Compound; Space group; Functional; Result
TaNi4Pt; F-43m; r2SCAN with spin–orbit coupling; spin magnetization μ₀M 0.15 T
Al2W5V; P-4m2, tetragonal; r²SCAN; "V-3d N(EF) per eV per V atom 0.60; W-5d N(EF) per eV per W atom 0.32; Al-3p N(EF) per eV per Al atom 0.099"
GaTh; Pnma, orthorhombic; r²SCAN; "absorptive part of the interband relative permittivity at 3 eV 14; absorptive part of the interband relative permittivity at 5 eV 7.8"
LaHoPdTe3; P21/m; r2SCAN+rVV10; enthalpy of formation -1.51 eV/atom